Crystal  Case  Method  Remark  Result
clean Mo(110) vs. a-Si3N4 bearing 4.3 NH2/nm² and 4.3 NH/nm²  initial uptake of MoCl5 after the inhibitor butanal (100 Pa; a full layer wherever it stays), partial pressure of the precursor: 10 Pa  transition-state theory on r²SCAN+rVV10 (no better than guessing on published processes)  this method missed its lab check on sticking probabilities; first steps on ideal surfaces, not a film's selectivity; one patch of a glass that a learned potential made; the slab has a lower form; this approach missed its lab check on selectivity; uptake on Mo(110) is rough; uptake on Si3N4 may be too high  log10 of the uptake rate on Mo(110) over that on Si3N4 (250 °C) -0.6
a-Ga-Zn-O (Ga:Zn = 1:2) containing an H_i defect  N = 156 atoms, sample 5, E_F − E_CBM = 0, with respect to ½H2  r2SCAN  a learned potential made the glass; not checked against measurements; includes a lasting rearrangement of the glass  formation energy at the most stable site (charge -1, as a hydroxyl beside two trapped electrons) -0.26 eV